Calculated properties

formula & space group & system & theory & remark & result & expt. \\
\hline
BaSi$_{5}$PN$_{9}$ & Cm, No. 8 & - & G0W0 with the Bethe-Salpeter equation (from r2SCAN) & estimated for the indirect exciton, with the direct one at 5.76 eV & calculated optical gap by G0W0 and the Bethe-Salpeter equation 5.49 eV & - \\
CsLuGeO4 & Pnma & - & HSEsol & - & formation energy -2.5 eV/atom & - \\
CsK$_{2}$Cu$_{2}$Cl$_{7}$ & Cmcm, No. 63 & - & r2SCAN+rVV10 & - & formation energy -1.6 eV/atom & - \\
NaW2O6 & P4/mmm & compare: elements & LDA & - & volume in LDA 12.27 Å³ per atom; formation energy in LDA -2.495 eV per atom & - \\
K$_{3}$LiCu$_{2}$As$_{2}$ & C2/m, No. 12 & - & HSE06 & - & net magnetic moment 0.0 μB/atom & - \\
Ca$_{2}$Ir$_{6}$B & Fm$\bar{3}$m, No. 225 & - & PBE & - & net magnetic moment 0.0 μB/atom & - \\
RbVO$_{2}$F & Pmm2, No. 25 & - & r2SCAN+rVV10 & - & bulk modulus 65 GPa & - \\
LiOCN & R3m, No. 160 & - & r2SCAN & - & calculated band gap 5.4 eV & - \\
scheelite-type TlReO$_{4}$ & - & - & r2SCAN, harmonic & - & lowest optical phonon at Γ (negative if imaginary) by r2SCAN 39 cm⁻¹; highest phonon at Γ without the LO shift by r2SCAN 987 cm⁻¹; lowest phonon among the waves that double the cell (negative if imaginary) by r2SCAN 23 cm⁻¹; most imaginary phonon (negative, or 0 if there is none) by r2SCAN 0 cm⁻¹; top of the phonon spectrum by r2SCAN 989 cm⁻¹; mean phonon frequency by r2SCAN 333 cm⁻¹ & - \\
SrCaF4 & R-3m & - & vdW-DF3-opt2 & - & net magnetic moment 0.0 μB/atom & - \\
BaLuF$_{5}$ & P4/nbm, No. 125 & gap: HSE06, wavelength: 589, thickness: 500 & r2SCAN with independent particles and HSE06's gap, at long wavelengths & - & long-wave refractive index by independent particles 1.59; long-wave birefringence by independent particles 0.017 & - \\
CoF$_{3}$ & I4/m, No. 87 & - & r2SCAN+U & - & formation energy -2.1 eV/atom & CoF3 (R-3c): formation enthalpy -790 kJ/mol (298 K) \\
stibivanite-2M (VSb$_{2}$O$_{5}$) & - & - & PBEsol & - & strongest hopping in the frontier d bands 0.154 eV; spread of the frontier d orbitals' levels 0.00 eV; width of the frontier d band 0.74 eV; dimensions in which the strong hoppings join the ions 1 & - \\
spinel CuInSnS$_{4}$ & Imma, No. 74 & - & r2SCAN & - & energy given off on taking up O2 4.01 eV per molecule; mass that the first step takes up as O2 5.5 % & - \\
AgCl$_{3}$ & C2, No. 5 & - & PBE & - & formation energy -0.3 eV/atom & - \\
La$_{3}$Ag$_{3}$Bi$_{4}$ & I$\bar{4}$3d, No. 220 & - & r2SCAN+rVV10 & - & volume 28 Å³/atom & - \\
NaBa$_{2}$O & Cmme, No. 67 & - & PBE & - & volume 45 Å³/atom & - \\
Se$_{4}$S$_{4}$ & P2/c, No. 13 & - & r2SCAN+rVV10 & - & formation energy 0.0 eV/atom & - \\
K$_{2}$Sr$_{2}$W$_{3}$O$_{12}$ & C222, No. 21 & - & r2SCAN & - & volume 20 Å³/atom & - \\
MnFeSe2 & P-3m1 & - & r2SCAN & - & density 6.00 g/cm³; cohesive energy 3.81 eV/atom & - \\
Mn$_{3}$Al & I4/mmm, No. 139 & - & r2SCAN & - & density 5.94 g/cm³; cohesive energy 3.51 eV/atom; states at Fermi level 0.544 per eV per atom & - \\
NSe2Br3 & C2 & - & HSE06 & - & calculated least direct gap 1.42 eV & - \\
CsAuHg & P4/nmm, No. 129 & - & r2SCAN & - & volume 35 Å³/atom & - \\
W$_{2}$FeCoSi$_{2}$ & Ama2, No. 40 & - & r2SCAN & - & bulk modulus 264 GPa & - \\